* tetragonal zirconia, (100) slab, 5.4 Å film: PBE (remark: doubtful: it includes the strain energy of another functional's geometry) surface energy σ 1.6 J/m2 [experiment: ZrO2 (tetragonal, P42/nmc): mean surface energy = 0.9 J/m² (nanostructure, surface enthalpy, nanocrystalline samples, area from XRD crystallite size, oxide melt solution calorimetry)]
* LaNiBN (space group P4/nmm), (100) surface, 7.5 Å film: r²SCAN vacuum work function 2.9 eV
* B11 TiAg (space group P4/nmm, tetragonal), (110) slab, 6.1 Å film: WC electronic DOS in a window of about ±0.2 eV centered on the Fermi energy 1.250 states/eV per atom
* ScCoTeSe (space group P3m1), (11-20) surface, 3.7 Å film: PET-OMat-S (machine-learned potential) surface energy σ 0.3 J/m2
* alpha-ZrSi (space group Pnma), (010) surface, 7.5 Å film: LDA electronic DOS in a window of about ±0.2 eV centered on the Fermi energy 0.478 states/eV per atom
* Ag, (001) film, about 10 Å thick: PBEsol cell parameter a 2.867 Å, average distance from each atom to its closest neighbor 2.842 Å, z_max − z_min of the atomic positions 8.017 Å
* B2 MgAg (space group Pm-3m), Cd substituting for Mg, 1 in 16: PBE electronic DOS in a window of about ±0.4 eV centered on the Fermi energy 0.284 states/eV per atom
* In5As4Sb (space group I-4m2): PET-MAD-S 1.6+D3(BJ) (machine-learned potential) V/N 29 Å^3/atom
* In4AlP3As2 (space group R3m, rhombohedral): PBE CBM effective mass 0.07 mₑ
* Li5In4, (0001) film, about 9 Å thick ({111} on the underlying cubic axes), with Na for the outermost Li: PBEsol average distance from each atom to its closest neighbor 2.894 Å, z_max − z_min of the atomic positions 8.761 Å, separation between a replacement atom and the closest atom in the rest of the thin film 3.128 Å
* rhodium, (111) slab, 6.6 Å film: revPBE (remark: doubtful: the k-mesh, or the interpolation on it, may be too coarse) electronic DOS in a window of about ±0.2 eV centered on the Fermi energy 1.631 states/eV per atom
* MgFeF4 (space group Cmmm, orthorhombic), (100) slab, 6.7 Å film: PBEsol conduction band minimum below the vacuum level 5.5 eV
* Pb2CaWO6 (space group I4/m, tetragonal): PBE E_f -2.0 eV atom⁻¹
* CsRbPtI6 (space group F-43m): PBE (remark: doubtful: the gap is so narrow that the bands may be inverted) hole effective mass (harmonic mean over directions) 0.757 mₑ
* silicon, neutral point defect H_i, 32-atom cell: PBE+D2 theoretical largest energy gap near the Fermi level 0.356 eV, theoretical electronic gap between occupied and empty levels 0.000 eV [experiment: undoped Si (diamond structure, Fd-3m): band gap = 1.12 eV]
* Sb2SeTe2 (space group Pm), (010) surface, 10.5 Å film: HSE06 IP 5.1 eV